Simulation summary

r2SCAN+rVV10 predicts that (Mg, Ti)-codoped w-Al₀.₆₇Sc₀.₃₃N with Mg on 2.08% and Ti on 2.08% of cation sites (cell and ions relaxed to zero stress, one Al₃₀Sc₁₆TiMgN₄₈ SQS cell, single ferroelectric domain) (remark: not checked against measurements) has a second-order elastic constant C11 of 308 GPa, a second-order elastic constant C12 of 151 GPa, a second-order elastic constant C13 of 134 GPa, a second-order elastic constant C33 of 197 GPa and a second-order elastic constant C44 of 103 GPa. HSE06 hybrid DFT predicts that polar orthorhombic (Pca21) Hf0.5Zr0.5O2 with Zn on 9.38% of the cation sites and compensating vacancies on 4.69% of the O sites (stress-free, one quasi-random Zr15Hf14Zn3O61 cell, single domain, axis 1 the long one and 3 along the polarization as counted from fluorite) (remark: not checked against measurements; linear only in small strains) has a second-order elastic constant C11 of 323 GPa, a second-order elastic constant C22 of 363 GPa, a second-order elastic constant C33 of 366 GPa, a second-order elastic constant C23 of 120 GPa, a second-order elastic constant C13 of 98 GPa and a second-order elastic constant C12 of 127 GPa. r2SCAN meta-GGA gives (Zn, Si)-codoped w-AlN with Zn on 8.33% and Si on 8.33% of cation sites (film orientation (0001), -3% biaxial strain, single quasi-random Al₄₀Zn₄Si₄N₄₈ supercell, mono-domain) (remark: not checked against measurements) a second-order elastic constant C11 of 453 GPa, a second-order elastic constant C12 of 182 GPa, a second-order elastic constant C13 of 112 GPa, a second-order elastic constant C33 of 462 GPa and a second-order elastic constant C44 of 105 GPa. DFT (PBEsol) predicts that Gd-substituted polar orthorhombic HfO₂ with Gd on 6.25% of cation sites and 1.56% of the O sites vacant to compensate it ((001) thin film under -1% epitaxial strain, equal biaxial, one Hf₃₀Gd₂O₆₃ SQS supercell, single-domain, Cartesian 1 along the longest lattice vector of the polar cell, 3 along +P with fluorite as the zero of polarization) (remark: not checked against measurements) has a second-order elastic constant C11 of 401 GPa, a second-order elastic constant C22 of 382 GPa, a second-order elastic constant C33 of 389 GPa, a second-order elastic constant C23 of 135 GPa, a second-order elastic constant C13 of 130 GPa and a second-order elastic constant C12 of 170 GPa. r2SCAN meta-GGA predicts that GaN (wurtzite), Lu content 16.7% of cation sites (film orientation (0001), -1% biaxial strain, single quasi-random Ga₄₀Lu₈N₄₈ supercell, mono-domain) (remark: not checked against measurements) has a second-order elastic constant C11 of 312 GPa, a second-order elastic constant C12 of 142 GPa, a second-order elastic constant C13 of 116 GPa, a second-order elastic constant C33 of 313 GPa and a second-order elastic constant C44 of 78 GPa. r2SCAN+rVV10 gives Be-substituted polar orthorhombic Hf₀.₅Zr₀.₅O₂ with Be on 3.12% of cation sites and 1.56% of the O sites vacant to compensate it ((111) thin film under -2% epitaxial strain, equal biaxial, one Zr₁₆Hf₁₅BeO₆₃ SQS supercell, single-domain, Cartesian 1 along the longest lattice vector of the polar cell, 3 along +P with fluorite as the zero of polarization) (remark: not checked against measurements) a second-order elastic constant C11 of 408 GPa, a second-order elastic constant C22 of 398 GPa, a second-order elastic constant C33 of 384 GPa, a second-order elastic constant C23 of 137 GPa, a second-order elastic constant C13 of 130 GPa and a second-order elastic constant C12 of 166 GPa. r2SCAN meta-GGA predicts that wurtzite AlN with Be on 25% of the cation sites and Sn on 25% of the cation sites (stress-free, one quasi-random Al24Be12Sn12N48 cell, single domain) (remark: not checked against measurements) has a second-order elastic constant C11 of 320 GPa, a second-order elastic constant C12 of 109 GPa, a second-order elastic constant C13 of 102 GPa, a second-order elastic constant C33 of 317 GPa and a second-order elastic constant C44 of 98 GPa. DFT-LDA gives (Ca, Ti)-codoped w-AlN with Ca on 12.5% and Ti on 12.5% of cation sites (cell and ions relaxed to zero stress, one Al₃₆Ca₆Ti₆N₄₈ SQS cell, single ferroelectric domain) (remark: not checked against measurements) a second-order elastic constant C11 of 306 GPa, a second-order elastic constant C12 of 146 GPa, a second-order elastic constant C13 of 122 GPa, a second-order elastic constant C33 of 252 GPa and a second-order elastic constant C44 of 91 GPa. r2SCAN meta-GGA gives Yb-substituted polar orthorhombic Hf₀.₅Zr₀.₅O₂ with Yb on 18.8% of cation sites and 4.69% of the O sites vacant to compensate it (0 GPa, Hf₁₃Zr₁₃Yb₆O₆₁ quasirandom supercell, single configuration, single domain, 1-axis on the long axis, 3-axis on the polarization vector as defined from cubic fluorite) (remark: not checked against measurements; the polar phase is strongly distorted) a second-order elastic constant C11 of 346 GPa, a second-order elastic constant C22 of 384 GPa, a second-order elastic constant C33 of 386 GPa, a second-order elastic constant C23 of 132 GPa, a second-order elastic constant C13 of 112 GPa and a second-order elastic constant C12 of 133 GPa. DFT-LDA gives AlN (wurtzite), In content 33.3% of cation sites (film orientation (0001), +1% biaxial strain, single quasi-random Al₃₂In₁₆N₄₈ supercell, mono-domain) (remark: not checked against measurements) a second-order elastic constant C11 of 310 GPa, a second-order elastic constant C12 of 120 GPa, a second-order elastic constant C13 of 105 GPa, a second-order elastic constant C33 of 309 GPa and a second-order elastic constant C44 of 88 GPa. HSE06 hybrid DFT gives wurtzite Al0.75Sc0.25N with Mg on 4.17% of the cation sites and Zr on 4.17% of the cation sites (stress-free, one quasi-random Al32Sc12Zr2Mg2N48 cell, single domain) (remark: not checked against measurements) a second-order elastic constant C11 of 314 GPa, a second-order elastic constant C12 of 146 GPa, a second-order elastic constant C13 of 131 GPa, a second-order elastic constant C33 of 222 GPa and a second-order elastic constant C44 of 102 GPa. HSE06 hybrid DFT gives wurtzite Al0.75Sc0.25N with Ca on 4.17% of the cation sites and Zr on 4.17% of the cation sites (stress-free, one quasi-random Al32Sc12Zr2Ca2N48 cell, single domain) (remark: not checked against measurements) a second-order elastic constant C11 of 301 GPa, a second-order elastic constant C12 of 146 GPa, a second-order elastic constant C13 of 129 GPa, a second-order elastic constant C33 of 224 GPa and a second-order elastic constant C44 of 98 GPa. r2SCAN+rVV10 predicts that Y-substituted polar orthorhombic HfO₂ with Y on 6.25% of cation sites and 1.56% of the O sites vacant to compensate it ((001) thin film under -1% epitaxial strain, equal biaxial, one Hf₃₀Y₂O₆₃ SQS supercell, single-domain, Cartesian 1 along the longest lattice vector of the polar cell, 3 along +P with fluorite as the zero of polarization) (remark: not checked against measurements) has a second-order elastic constant C11 of 424 GPa, a second-order elastic constant C22 of 404 GPa, a second-order elastic constant C33 of 410 GPa, a second-order elastic constant C23 of 140 GPa, a second-order elastic constant C13 of 133 GPa and a second-order elastic constant C12 of 178 GPa. DFT (PBEsol) predicts that wurtzite GaN with Be on 8.33% of the cation sites and Si on 8.33% of the cation sites (stress-free, one quasi-random Ga40Be4Si4N48 cell, single domain) (remark: not checked against measurements) has a second-order elastic constant C11 of 354 GPa, a second-order elastic constant C12 of 127 GPa, a second-order elastic constant C13 of 92 GPa, a second-order elastic constant C33 of 382 GPa and a second-order elastic constant C44 of 95 GPa. r2SCAN meta-GGA gives Mg-substituted polar orthorhombic Hf₀.₅Zr₀.₅O₂ with Mg on 3.12% of cation sites and 1.56% of the O sites vacant to compensate it ((111) thin film under 0% epitaxial strain, equal biaxial, one Zr₁₆Hf₁₅MgO₆₃ SQS supercell, single-domain, Cartesian 1 along the longest lattice vector of the polar cell, 3 along +P with fluorite as the zero of polarization) (remark: not checked against measurements) a second-order elastic constant C11 of 348 GPa, a second-order elastic constant C22 of 388 GPa, a second-order elastic constant C33 of 390 GPa, a second-order elastic constant C23 of 126 GPa, a second-order elastic constant C13 of 102 GPa and a second-order elastic constant C12 of 131 GPa. r2SCAN+rVV10 predicts that (Mg, Si)-codoped w-AlN with Mg on 8.33% and Si on 8.33% of cation sites (film orientation (0001), -3% biaxial strain, single quasi-random Al₄₀Mg₄Si₄N₄₈ supercell, mono-domain) (remark: not checked against measurements) has a second-order elastic constant C11 of 450 GPa, a second-order elastic constant C12 of 183 GPa, a second-order elastic constant C13 of 111 GPa, a second-order elastic constant C33 of 449 GPa and a second-order elastic constant C44 of 104 GPa.